{"compound": "UFe₂P₂", "space_group": "I4/mmm, No. 139", "system": "Zr_U defect, 1 of 5 replaced", "method": "r2SCAN", "remark": "doubtful: the cells may be in different spin or electronic states, so their differences needn't come from the stated change", "mean density of states in a window of roughly ±0.4 eV centred on EF [states/eV per atom]": 0.623, "degree of spin polarisation around EF [%]": 13.77, "net spin magnetic moment per cell [μB]": 5.566, "maximum site-projected spin moment [μB]": 1.807}
{"compound": "MgZn2-type Na₂Ba", "method": "optB88-vdW", "mean density of states in a window of roughly ±0.4 eV centred on EF [states/eV per atom]": 0.795}